gaseous BH(iPr)2⁺, doublet, cation of: diisopropylborane / ωB97X-D3(BJ) / zero-point energy: 5.363 eV